First-principles data

BO adsorbed on Ru(10-15) by RPBE//rev-vdW-DF2 (remark: the same calculation in rev-vdW-DF2 missed its lab check) → formation energy relative to BH3(g), H2O(g) and H2(g) -2.48 eV
Ta(NH2)I5 adsorbed on the N-terminated (10-11) surface of ε-TaN by r2SCAN+rVV10//rev-vdW-DF2 (remark: the same calculation in rev-vdW-DF2 missed its lab check; some starts fell apart, so it may be short-lived) → E_f (vs. Ta(s), HI(g), NH3(g), H2(g)) -8.80 eV
low-density a-InGaZnO4 (5.53 g/cm³) with interstitial F, fluoride site at q = -1, bond lengths F–Zn 2.01 Å and F–In 2.06 Å, E_F at the CBM, referenced to ½F2 by HISS (remark: a learned potential made the glass; not checked against measurements; one site in one model) → formation energy of the defect in the -1 charge state -4.53 eV
F on O's site in amorphous In-Ga-Zn oxide (In:Ga:Zn = 3:2:1), at an O site originally bonded to Ga at 2.00 Å, In at 2.15 Å, In at 2.17 Å, In at 2.23 Å, Fermi level at the conduction band minimum, against ½F2 and ½O2 by DD-PBE0 (remark: a learned potential made the glass; not checked against measurements; one site in one model) → formation energy of the defect in the +1 charge state -0.83 eV
CH2C(CH2)N adsorbed on Si-terminated NiSi2(111) by RPBE//rev-vdW-DF2 (remark: the same calculation in rev-vdW-DF2 missed its lab check) → formation energy relative to CH4(g), NH3(g) and H2(g) 4.04 eV
nitrogen incorporated in place of oxygen in an amorphous oxide of In, Ga and Zn in the atomic ratio 2:1:3, former O site (originally In/In/Zn/In neighbors at 2.10/2.10/2.17/2.26 Å), E_F at CB edge, vs. 1/2 N2 and 1/2 O2 by HSE06 (remark: a learned potential made the glass; not checked against measurements, and a related check on crystals missed; a single hole may be bound too weakly; one site in one model) → formation energy of the defect in the 0 charge state 4.79 eV
adsorbed SiFI on Si-terminated tetragonal MoSi2(112) by r2SCAN+rVV10//rev-vdW-DF2 (remark: the same calculation in rev-vdW-DF2 missed its lab check; some starts fell apart, so it may be short-lived) → energy of formation from HF(g), SiH4(g), HI(g) and H2(g) -2.77 eV
adsorbed CNH on Si-terminated tetragonal WSi2(112) by rev-vdW-DF2 (remark: this method missed its lab check; the surface itself rearranges) → formation energy relative to CH4(g), NH3(g) and H2(g) 1.90 eV
nitrogen incorporated in place of oxygen in an amorphous oxide of In, Ga and Zn in the atomic ratio 1:4:1, E_F = E_C, relative to ½N2 and ½O2, O site bonded in the pristine host to Ga at 1.85, 1.90 and 2.13 Å and Zn at 2.20 Å by HSE06 (remark: a learned potential made the glass; not checked against measurements, and a related check on crystals missed; one site in one model; includes a lasting rearrangement of the glass) → formation energy of the defect in the +1 charge state 5.31 eV
Mo(321) with adsorbed Mo(C6H6) by optB88-vdW//rev-vdW-DF2 (remark: the same calculation in rev-vdW-DF2 missed its lab check) → E_f [reference phases: Mo(s), CH4(g), H2(g)] 4.41 eV
one added water molecule (whole or as two hydroxyls) in amorphous In-Ga-Zn oxide (In:Ga:Zn = 2:1:2), mean over sites beside voids, Fermi level at the conduction band minimum, against water vapour by HSE06 (relaxed in HSE06) (remark: a learned potential made the glass; not checked against measurements, and a related check on crystals missed; without dispersion) → formation energy (charge 0, as two hydroxyls) -0.68 eV, formation energy (charge 0, as a whole molecule) -0.48 eV
CH3NC(CH3)NCH adsorbed on Ni(111) by r2SCAN+rVV10//rev-vdW-DF2 (remark: the same calculation in rev-vdW-DF2 missed its lab check) → formation energy relative to CH4(g), NH3(g) and H2(g) 4.48 eV